Q: What does PET-MAD-S 1.6 (machine-learned potential) give for PdAuAl$_{2}$ (space group No. 123)?
A: The Hill shear modulus is 32.06 GPa, the Young's modulus (Voigt–Reuss–Hill average) is 89.55 GPa, the total energy with respect to the P-3m1 structure is -87.19 meV per atom, the VRH Poisson's ratio is 0.397, the aggregate compressional wave velocity V$_{P}$ is 4.354 km/s and the polycrystalline shear wave velocity is 1.803 km/s.

Task: estimate the SevenNet-l3i5 (machine-learned potential) result for CoNiPd2 (space group P-6m2).
Answer: Hill shear modulus 55.24 GPa, Young's modulus (Voigt–Reuss–Hill average) 149.7 GPa, elastic stiffness coefficient c$_{11}$ 248.6 GPa, elastic stiffness coefficient c$_{12}$ 143.0 GPa, elastic stiffness coefficient c$_{13}$ 117.4 GPa and elastic stiffness coefficient c$_{33}$ 292.4 GPa

Task: estimate the MACE-MPA-0 (machine-learned potential) result for BaSb$_{4}$O$_{6}$ (space group No. 123) (lattice fixed to that of BaV$_{4}$O$_{6}$).
Answer: Hill shear modulus 58.24 GPa, Young's modulus (Voigt–Reuss–Hill average) 163.1 GPa, elastic stiffness coefficient c$_{11}$ 498.0 GPa, elastic stiffness coefficient c$_{12}$ 255.1 GPa, elastic stiffness coefficient c$_{13}$ 167.7 GPa and elastic stiffness coefficient c$_{33}$ 342.0 GPa

Q: What does PET-MAD-S 1.6 (machine-learned potential) give for MgCd2Hg2Se5 (space group C2)?
A: The Hill shear modulus is 14.55 GPa, the Young's modulus (Voigt–Reuss–Hill average) is 39.57 GPa, the highest Gamma-point phonon wavenumber of the calculated cell is 294.2 cm^-1, the energy relative to the ordered I-4m2 structure is 3.130 meV per atom, the VRH Poisson's ratio is 0.360 and the aggregate compressional wave velocity V$_{P}$ is 3.313 km/s.